DFT results

a-InGaZnO (In:Ga:Zn = 2:1:3), Ga atom (bonded to 4 O; 2.48 Å from the defect) at interstitial H (charge -1; as H on metal; nearest metals Zn at 1.6 Å, Zn at 1.7 Å, Ga at 2.5 Å, Zn at 2.5 Å and Ga at 3.0 Å) by LAK on r2SCAN geometries (remark: such values missed their lab check; a learned potential made the glass; usually not the lowest form at this charge) => ⁷¹Ga QCC (C_Q) 15.9 MHz
amorphous GaZnO_x (Ga/Zn = 2/1), Ga atom (bonded to 4 O at 1.81 to 1.87 Å) (the highest in coupling of 3 such), defect-free, melt-quenched sample 3 by r2SCAN with semicore states (remark: such values missed their lab check; a learned potential made the glass) => ⁷¹Ga QCC (C_Q) 22.8 MHz
amorphous In-Ga oxide (In:Ga = 1:1), Ga atom (bonded to 5 O at 1.83 to 1.98 Å), defect-free, quenched sample 6 by r2SCAN with semicore states (remark: such values missed their lab check; a learned potential made the glass) => ⁷¹Ga QCC (C_Q) 30.7 MHz
amorphous GaZnO_x (Ga/Zn = 5/1), Ga atom (neighbours O at 1.84, 1.84 and 1.88 Å; H at 1.55 Å; nearest metal Zn at 3.01 Å; 1.55 Å from the defect) at an O vacancy with one H 3.9 Å away (charge -1; as H on metal; the missing O was bonded to 2 Ga and 2 Zn; the metals nearest to the vacant site are Ga at 1.4 Å, Ga at 1.7 Å, Ga at 2.1 Å, Ga at 3.0 Å and Ga at 3.6 Å) by LAK on r2SCAN geometries (remark: such values missed their lab check; a learned potential made the glass; metals trap two of the electrons; the sign means little, as η is near 1) => ⁷¹Ga QCC (C_Q) 20.4 MHz, EFG asymmetry parameter η 0.91
a-InGaZnO (In:Ga:Zn = 1:4:1), Ga atom (bonded to 4 O; 2.37 Å from the defect) at interstitial H (charge -1; as a hydroxyl; nearest metals Ga at 2.4 Å, Ga at 2.5 Å, Ga at 2.6 Å, Ga at 3.0 Å and In at 3.1 Å) by HSE06 on r2SCAN geometries (remark: such values missed their lab check; a learned potential made the glass; metals trap two of the electrons, and in HSE06 such forms are almost never as stable as charge +1) => ⁷¹Ga QCC (C_Q) 9.3 MHz
amorphous In-Ga oxide (In:Ga = 1:5), Ga atom (bonded to 5 O; 3.74 Å from the defect) at interstitial H (charge -1; as H on metal; nearest metals Ga at 1.7 Å, In at 1.8 Å, Ga at 2.3 Å, In at 2.8 Å and Ga at 3.6 Å) by LAK on r2SCAN geometries (remark: such values missed their lab check; a learned potential made the glass; usually not the lowest form at this charge) => ⁷¹Ga QCC (C_Q) 19.7 MHz
amorphous GaZnO_x (Ga/Zn = 1/1), Ga atom (bonded to 4 O at 1.83 to 1.92 Å) (the higher in coupling of 2 such), defect-free, melt-quenched sample 5 by r2SCAN with semicore states (remark: such values missed their lab check; a learned potential made the glass) => ⁷¹Ga QCC (C_Q) 25.7 MHz
amorphous In-Ga-Zn oxide (In:Ga:Zn = 1:3:2), Ga atom (neighbours O at 1.85, 1.87, 1.92 and 1.97 Å; H at 1.75 Å; nearest metal Zn at 2.86 Å; 1.75 Å from the defect) at interstitial H (charge -1; as H on metal; nearest metals Ga at 1.8 Å, Zn at 1.8 Å, Zn at 2.8 Å, In at 2.9 Å and Ga at 3.1 Å) by r2SCAN meta-GGA (remark: such values missed their lab check; a learned potential made the glass; usually not the lowest form at this charge) => ⁷¹Ga QCC (C_Q) 7.0 MHz, EFG asymmetry parameter η 0.44
amorphous InGaO_x (In/Ga = 1/2), Ga atom (bonded to 4 O at 1.80 to 1.90 Å) (the 4th highest in coupling of 5 such), defect-free, melt-quenched sample 6 by LAK on r2SCAN geometries (remark: such values missed their lab check; a learned potential made the glass) => ⁷¹Ga QCC (C_Q) -15.8 MHz
amorphous Ga-Zn oxide (Ga:Zn = 1:2), Ga atom (bonded to 4 O at 1.81 to 1.88 Å) (the higher in coupling of 2 such), defect-free, quenched sample 6 by LAK on r2SCAN geometries (remark: such values missed their lab check; a learned potential made the glass) => ⁷¹Ga QCC (C_Q) 14.9 MHz
Ga2O3 in the amorphous phase, Ga atom (bonded to 4 O; to 5 O without the defect; 2.25 Å from the defect) at an O vacancy (charge 0; the missing O was bonded to 3 Ga; nearest metals Ga at 1.4 Å, Ga at 1.8 Å, Ga at 2.2 Å, Ga at 2.8 Å and Ga at 3.0 Å) by r2SCAN meta-GGA (remark: such values missed their lab check; a learned potential made the glass) => ⁷¹Ga QCC (C_Q) 25.9 MHz, EFG asymmetry parameter η 0.36
a-InGaZnO (In:Ga:Zn = 2:3:1), Ga atom (bonded to 4 O at 1.82 to 1.87 Å) (the lower in coupling of 2 such), defect-free, melt-quenched sample 5 by r2SCAN with semicore states (remark: such values missed their lab check; a learned potential made the glass) => ⁷¹Ga QCC (C_Q) -12.2 MHz